First-principles data

Compound  Space group  Case  Functional  Remark  Result
Co2ClF3  P-1  -  r2SCAN+U+rVV10  -  ΔHf -1.97 eV per atom
BaTeO2(SO4)  P21  -  r²SCAN  -  ΔHf -1.95 eV per atom
WOI2  P42/mmc  -  r2SCAN+rVV10  -  D_calc 7.24 g/cm^3; energy above the convex hull of competing phases 147 meV/atom; cohesive energy 4.32 eV per atom; DOS at EF 0.34 per eV per atom
triclinic W₂MoO₇  No. 2  -  r2SCAN+U+rVV10  -  V/N 11.7 Å³ per atom
orthorhombic CsK₂NaGe₂Si₂  No. 62  -  r²SCAN  -  magnetization M 0.00 μB/atom
orthorhombic CrRuTe₃  No. 44  -  r2SCAN+rVV10  the magnetic order is undecided  magnetization M 0.70 μB/atom
cubic Cs₃OI  No. 221  -  HSE06  -  calculated band gap Eg 1.56 eV
monoclinic Li₂HgCdBi₂  No. 11  -  r2SCAN+D4  -  D_calc 7.75 g/cm^3; energy above the convex hull of competing phases 41 meV/atom; DOS at EF 0.04 per eV per atom
monoclinic Zn₂O  No. 6  -  r²SCAN  -  ΔHf -1.07 eV per atom
orthorhombic CoPd₅Si₂  No. 31  -  r²SCAN  -  modulus of rigidity (G) 45 GPa; elastic modulus 124 GPa
cubic Co₄Al₃Ge  No. 229  -  r²SCAN  -  ΔHf -0.41 eV per atom
trigonal Sr₃WCr₂MnCu₂  No. 164  no spin  r²SCAN  -  D_calc 5.42 g/cm^3; cohesive energy 3.27 eV per atom; DOS at EF 0.938 per eV per atom